LAK on r2SCAN geometries predicts that an O atom (bonded to 2 Ga and 1 Zn; 2.96 Å from the defect) at an O vacancy (charge 0; the missing O was bonded to 2 Ga and 2 Zn; nearest metals Ga at 1.5 Å, Ga at 1.6 Å, Zn at 2.5 Å, Zn at 3.3 Å and Zn at 3.6 Å) in amorphous InGaZnO4 of low density (5.24 g/cm³) (remark: such values missed their lab check; a learned potential made the glass) has an oxygen-17 quadrupolar coupling C_Q of 4.88 MHz.